Calculated properties

formula & symmetry & system & functional & remark & result \\
\hline
SrNi2P2 & I4/mmm & - & r2SCAN-L & doubtful: it includes the strain energy of another functional's geometry & ΔE_f -0.82 eV per atom \\
YZr4N4 & I4/m & - & SOGGA11 & - & electronic DOS in a window of about ±0.4 eV centered on the Fermi energy 0.351 states/eV per atom \\
Ti8MnCu3 & P4/mmm & Ni_Cu defect (site 1 of 2), 1/12 substitution & PBEsol & - & substitutional energy -0.47 eV \\
In6GaBi & P4/mmm & - & r2SCAN & - & ΔE_f 0.06 eV per atom \\
Mo4W2Si3 & C2 & - & AM05 & - & theoretical energy band gap 0.00 eV \\
Ba9In4N & P-1 & neutral Ba_In defect, 28-atom host supercell, chemical potentials taken from the elemental phases & PBEsol & - & E_form 1.07 eV \\
ordered K0.5Na0.5CdSb & P-3m1 & Ba_K defect, 1/4 substitution & SCAN+rVV10 & doubtful: it includes the strain energy of another functional's geometry & substitutional energy -1.03 eV \\
SnSi5Ge6 & P2 & - & GW (G0W0@r2SCAN) & - & theoretical maximum bandgap in the neighbourhood of the Fermi energy 0.940 eV; theoretical HOMO-LUMO energy gap ΔE_HL 0.940 eV \\
CsMgKTe2 & C2/m & - & mBJ & - & theoretical energy band gap 3.00 eV \\
HfZrTiVTe8 & Cm & - & r2SCAN+D3(BJ) & - & net spin moment 0.13 μB per atom \\
ordered Mg0.375Cd0.25Zn0.375S & Pm & neutral Va_Zn defect (site 2 of 3), 32-atom host supercell, chemical potentials taken from the elemental phases & MACE-MPA-0 (machine-learned potential) & doubtful: the cell, or its vacuum, may be too small for this result & E_form 3.50 eV \\
ordered NiTe0.25S0.25Se1.5 & Cm & - & r2SCAN+D3(BJ) & - & volume per atom 18.1 Å³ per atom \\
BaLa2RuO6 & R-3 & neutral La vacancy, 40-atom cell & r2SCAN+rVV10 & - & total magnetization of the cell 11 μ_B; maximum site-projected spin moment 1.837 μ_B \\
Hf2NbCN2 & I4mm & (110) surface, 6.7 Å thick film & r2SCAN & - & work function φ 2.70 eV \\
K4BeAs2 & R-3m & neutral Va_K defect (4-fold site), 49-atom simulation cell & r2SCAN & - & total magnetization of the cell 1 μ_B; maximum site-projected spin moment 0.034 μ_B \\
GeBiGaTe4 & R3m & - & r2SCAN+rVV10 & - & electronic DOS in a window of about ±0.2 eV centered on the Fermi energy 0.226 states/eV per atom \\